Calculated properties

Calculations on Cs2NaVI6 [P-3m1] (+1.5% shear strain between [1-100] and [0001]) with r²SCAN (remark: doubtful) yield an elastic strain energy of 0.026 meV atom⁻¹. With r²SCAN, we obtain for In3Ga3P5As [P3m1] (+2% uniaxial strain along [1-100]) an elastic strain energy of 3.129 meV atom⁻¹ and a σ (uniaxial, tension positive) of 2.173 GPa. Calculations on Ti2Ta5 [I4/mmm] (-1.2% biaxial strain in the (100) plane) with EAM (force field) yield an elastic strain energy of 2.628 meV atom⁻¹ and an average in-plane normal stress (+ tensile, − compressive) of -1.941 GPa. Calculations on B6PBi3Sb2 [P3m1] (+2.4% uniaxial strain along [1-100], other dimensions held) with r²SCAN yield an elastic strain energy of 6.100 meV atom⁻¹ and a σ (uniaxial, tension positive) of 4.501 GPa. With GGA-PBEsol, we obtain for LaAu6Si2 [P4/mmm] (-1.6% biaxial strain in the (001) plane) (remark: doubtful) an elastic strain energy of 2.189 meV atom⁻¹. Calculations on Cu2HgSiO4 [Pmn21] (-2.25% uniaxial strain along [010]) with optB88-vdW yield an elastic strain energy of 1.219 meV atom⁻¹ and a σ (uniaxial, tension positive) of -1.300 GPa. With r2SCAN+D3(BJ), we obtain for HfSnS4 [C2/m] (-3% biaxial strain in the (100) plane) an elastic strain energy of 22.57 meV atom⁻¹ and an average in-plane normal stress (+ tensile, − compressive) of -5.445 GPa. With MACE-MPA-0 (machine-learned potential), we obtain for gamma titanium monoaluminide (+0.75% uniaxial strain along [110]) an elastic strain energy of 0.307 meV atom⁻¹ and a σ (uniaxial, tension positive) of 0.810 GPa. With Tersoff (force field), we obtain for CSi5 [C222] (+4.5% biaxial strain in the (010) plane) an elastic strain energy of 39.41 meV atom⁻¹ and an average in-plane normal stress (+ tensile, − compressive) of 8.451 GPa. With CHGNet 0.3.0 (machine-learned potential), we obtain for LiAs3O8 [C2/m] (+1.5% biaxial strain in the (001) plane) an elastic strain energy of 2.747 meV atom⁻¹ and an average in-plane normal stress (+ tensile, − compressive) of 2.388 GPa. With r2SCAN+D3(BJ), we obtain for Sc2Si4O11 [P-1] (-1.6% uniaxial strain along [100]) an elastic strain energy of 1.679 meV atom⁻¹ and a σ (uniaxial, tension positive) of -2.139 GPa. With SevenNet-l3i5 (machine-learned potential), we obtain for LaCoGe [P4/nmm] (-1.5% biaxial strain in the (001) plane) an elastic strain energy of 2.782 meV atom⁻¹ and an average in-plane normal stress (+ tensile, − compressive) of -1.416 GPa. With PET-OMat-S (machine-learned potential), we obtain for CsTcF6 [R-3m] (-3% biaxial strain in the (0001) plane) an elastic strain energy of 2.830 meV atom⁻¹ and an average in-plane normal stress (+ tensile, − compressive) of -0.868 GPa. With CHGNet 0.3.0+D3(BJ) (machine-learned potential), we obtain for ordered CdSe0.5Te0.5 [P-4m2] (+3% uniaxial strain along [100], other dimensions held) an elastic strain energy of 4.514 meV atom⁻¹ and a σ (uniaxial, tension positive) of 1.405 GPa. Calculations on Na4Cd4P2BiSb [Pm] (+1.12% shear strain between [100] and [010]) with PET-MAD-S 1.6 (machine-learned potential) yield an elastic strain energy of 0.259 meV atom⁻¹ and a shear stress σs of 0.270 GPa. With GGA-PBEsol, we obtain for LaNiRhSn2 [P4/nmm] (-4.5% biaxial strain in the (001) plane, other dimensions held) an elastic strain energy of 74.11 meV atom⁻¹ and an average in-plane normal stress (+ tensile, − compressive) of -14.28 GPa. Calculations on WMoSi3C5 [R3m] (-1.5% biaxial strain in the (0001) plane) with MACE-MPA-0 (machine-learned potential) yield an elastic strain energy of 5.430 meV atom⁻¹ and an average in-plane normal stress (+ tensile, − compressive) of -5.252 GPa. With PET-OMat-S (machine-learned potential), we obtain for ZrCo6Ge4Si2 [P-6m2] (+1% biaxial strain in the (0001) plane) an elastic strain energy of 2.761 meV atom⁻¹ and an average in-plane normal stress (+ tensile, − compressive) of 3.354 GPa. Calculations on α-quartz GeO2 [P3121] (-1% uniaxial strain along [0001]) with PET-MAD-S 1.6 (machine-learned potential) yield an elastic strain energy of 0.400 meV atom⁻¹ and a σ (uniaxial, tension positive) of -0.942 GPa. Calculations on ordered Rh5Sn0.5Ge2.5 [Pm] (+3% biaxial strain in the (001) plane, other dimensions held) with PET-OMat-S (machine-learned potential) yield an elastic strain energy of 29.61 meV atom⁻¹ and an average in-plane normal stress (+ tensile, − compressive) of 9.880 GPa. Calculations on YLuO3 [Pnma] (-1.5% biaxial strain in the (100) plane) with MACE-MPA-0 (machine-learned potential) yield an elastic strain energy of 5.023 meV atom⁻¹ and an average in-plane normal stress (+ tensile, − compressive) of -4.017 GPa. With HSE, we obtain for Ti2Sn [P63/mmc] (+2.4% shear strain between [1-100] and [0001]) an elastic strain energy of 2.058 meV atom⁻¹ and a shear stress σs of 1.509 GPa. Calculations on LiF2H [R-3m] (+3% biaxial strain in the (11-20) plane) with rSCAN yield an elastic strain energy of 6.499 meV atom⁻¹ and an average in-plane normal stress (+ tensile, − compressive) of 4.740 GPa. Calculations on Mn2CoAl3 [P4/mmm] (-1.5% biaxial strain in the (001) plane) with GGA-PBEsol yield an elastic strain energy of 4.038 meV atom⁻¹ and an average in-plane normal stress (+ tensile, − compressive) of -3.510 GPa. Calculations on Ca2MgRhO6 [R-3] (-3.6% biaxial strain in the (0001) plane) with r²SCAN (remark: not the ground state; doubtful) yield an elastic strain energy of 29.99 meV atom⁻¹. With SevenNet-l3i5+D3(BJ) (machine-learned potential), we obtain for ordered Cd0.25Hg0.75S [R3m] (-2.4% uniaxial strain along [11-20]) an elastic strain energy of 1.645 meV atom⁻¹ and a σ (uniaxial, tension positive) of -0.840 GPa. Calculations on ordered MgSn0.5Si0.5N2 [I-4] (-3% biaxial strain in the (001) plane) with PBEsol+D3 yield an elastic strain energy of 8.788 meV atom⁻¹ and an average in-plane normal stress (+ tensile, − compressive) of -4.075 GPa. With r²SCAN, we obtain for BaLa2O4 [Cmcm] (+1.5% uniaxial strain along [100], other dimensions held) an elastic strain energy of 2.130 meV atom⁻¹ and a σ (uniaxial, tension positive) of 2.752 GPa. With r2SCAN+D3(BJ), we obtain for Nb2MoTe6 [C2/m] (+1% biaxial strain in the (100) plane) an elastic strain energy of 1.113 meV atom⁻¹ and an average in-plane normal stress (+ tensile, − compressive) of 0.772 GPa. With CHGNet 0.3.0 (machine-learned potential), we obtain for hexagonal Mn5Ge3 [P63/mcm] (-1.2% biaxial strain in the (0001) plane) an elastic strain energy of 2.311 meV atom⁻¹ and an average in-plane normal stress (+ tensile, − compressive) of -2.195 GPa. With GFN1-xTB (tight binding), we obtain for anatase titania (+2% biaxial strain in the (001) plane, other dimensions held) an elastic strain energy of 8.599 meV atom⁻¹ and an average in-plane normal stress (+ tensile, − compressive) of 6.357 GPa. Calculations on SnGe6Se3Te4 [R3m] (+1.5% biaxial strain in the (0001) plane, other dimensions held) with rev-vdW-DF2 yield an elastic strain energy of 3.841 meV atom⁻¹ and an average in-plane normal stress (+ tensile, − compressive) of 1.612 GPa.